Computed values

| formula | symmetry | case | method | remark | lattice thermal conductivity within one 100 nm grain (a) [W/(m K)] | lattice thermal conductivity within one 100 nm grain (b) [W/(m K)] | lattice thermal conductivity within one 100 nm grain (c) [W/(m K)] |
|---|---|---|---|---|---|---|---|
| SrGeF | R3̄m, #166 | for T = 300 K | DFT-r2SCAN | - | 4.8 | 4.8 | 4.4 |
| CrMg₃N₄ | Pmn2₁, #31 | for T = 300 K | DFT-r2SCAN | - | 14 | 11 | 16 |
| Ti₆O | P3̄1m, #162 | for T = 600 K | DFT-r2SCAN | metallic, and in good metals electrons carry most of the heat; by r2SCAN, their part is 11 W/(m K) at 300 K; the lattice part leaves out scattering by electrons, so may be too high | 5.8 | 5.8 | 6.8 |
| Y₁₅LuO₂₄ | C2, #5 | for T = 600 K | DFT-r2SCAN | - | 3.4 | 3.6 | 3.6 |